First-principles data

r2SCAN+rVV10 with HSE06 band edges run on strontium trisulfide [Aea2], O substitutional on S, 8b (0.14 0.17 0.64), allowed μi giving the lowest defect E_form (remark: further charges may be stable) finished: formation energy with Fermi level at valence band top (charge 0) = 1.14 eV
HSE06 hybrid DFT run on hafnium silicate, Bᵢ migration, zircon-type, charge state +3 (remark: this method missed its lab check) finished: migration barrier (along [0 0 1]) = 0.60 eV
r2SCAN meta-GGA run on L12 ZrRh3 [Pm-3m], (100) surface, ending in ZrRh over 2 Rh and, on the other side, ending in 2 Rh over ZrRh finished: mean surface energy = 2.50 J/m², mean tensile surface stress averaged over directions = 2.2 N/m
r2SCAN+rVV10 with HSE06 band edges run on HgMgSe₂ [P3m1], Li substitutional on Mg, defect formation energy minimized over growth conditions finished: formation energy with Fermi level at valence band top (charge 0) = 0.81 eV, formation energy with Fermi level at valence band top (charge -1) = 0.87 eV